DFT results

TASK run on interstitial H near the interface of GeO2 on Ge(110), 1.8 Å into the amorphous GeO2 from interface 2, bonded to 1 O at charge +1, bonded to 1 O at charge -1 (remark: one site in one model; the H stays a proton, with its electrons on the stack's own atoms; its depth differs with its charge; the same calculation in HSE06 missed its lab check) finished: +1/-1 trap level above the germanium valence band edge = 0.49 eV
HISS run on V_O + 2F defect close to the HfO2/Ge(001) interface, 0.4 Å into the amorphous HfO2 from interface 1, the upper (001) face of Ge against HfO2 (remark: one site in one model; a metastable level in HSE06; includes a wider rearrangement of the stack; the same calculation in HSE06 missed its lab check) finished: -1/-2 trap level above the germanium valence band edge = 0.90 eV
HISS run on interstitial hydrogen near the Al2O3/Ge(001) heterointerface, 0.3 Å into the Ge from interface 2, the lower (001) face of Ge against Al2O3, bonded to 1 O at charge +1, bonded to 1 O at charge -1 (remark: one site in one model; one charge is only metastable; its rebonding leaves an atom further out short of a bond; the H stays a proton, with its electrons on the stack's own atoms; its depth differs with its charge; the same calculation in HSE06 missed its lab check) finished: 0/-1 trap level above the germanium valence band edge = -1.33 eV
HISS run on interstitial H near the interface of pseudomorphic Ge on Si(001), 0.0 Å into the Si from interface 1, bonded to 1 Ge + 1 Si at charge +1, bonded to 1 Si at charge -1 (remark: one site in one model; a metastable level in HSE06; the same calculation in HSE06 missed its lab check) finished: +1/0 trap level above the germanium valence band edge = 0.33 eV